Simulation summary

| Compound | Space group | Case | Functional | Remark | Specific surface energy [J/m2] |
|---|---|---|---|---|---|
| SrAgZn<sub>2</sub>In | Imm2 | (100)-oriented surface, 8.7 Å thick | SevenNet-0 (machine-learned potential) | - | 0.56 |
| ScZr<sub>2</sub>Au<sub>6</sub> | C2/m | (010)-oriented surface, 15.3 Å thick | hybrid DFT (HSE06) | doubtful: it includes the strain energy of another functional's geometry | 1.03 |
| Ir | - | (311)-oriented surface, 10.4 Å thick | MEAM (force field) | - | 3.10 |
| LaPdAuGe<sub>2</sub> | P4/nmm | (100)-oriented surface, 8.8 Å thick | vdW-DF-cx | doubtful: it includes the strain energy of another functional's geometry | 1.40 |
| Ba<sub>2</sub>TaO<sub>4</sub> | I4/mmm | (001)-oriented surface, 6.6 Å thick | hybrid DFT (HSE06) | doubtful: it includes the strain energy of another functional's geometry | 0.27 |
| RhPt<sub>3</sub> | R-3m | (11-20)-oriented surface, 12.4 Å thick | DFT (r2SCAN) | - | 2.19 |
| Au3Ag3Ga | P63/m | (10-10) surface, 13.1 Å film | PET-OMat-S (machine-learned potential) | - | 0.71 |
| Fe<sub>5</sub>Co<sub>3</sub>Pd<sub>2</sub> | P4/mmm | (110)-oriented surface, 7.7 Å thick | hybrid DFT (HSE06) | doubtful: it includes the strain energy of another functional's geometry | 2.11 |
| Sr<sub>3</sub>MnN<sub>3</sub> | P6<sub>3</sub>/m | (0001)-oriented surface, 7.8 Å thick | DFT (r2SCAN) | doubtful | 0.70 |
| Y<sub>2</sub>CuGa | Fm-3m | (110)-oriented surface, 4.9 Å thick | r2SCAN+SOC | - | 1.16 |
| LaGe | Cmcm | (100)-oriented surface, 11.3 Å thick | hybrid DFT (HSE06) | doubtful: it includes the strain energy of another functional's geometry | 1.32 |
| Fe3Pt2Ni | C2/m | (100) surface, 12.8 Å film | HSE12s | doubtful: it includes the strain energy of another functional's geometry | 1.28 |